Computed values

(100)-oriented orthorhombic gadolinium sesquitelluride surface in Pnma, 17.9 Å thick film by HISS → calculated bandgap 0.59 eV
monoclinic Mg$_{2}$Nb$_{2}$O$_{7}$ in C2/m by HSEsol → calculated bandgap 5.08 eV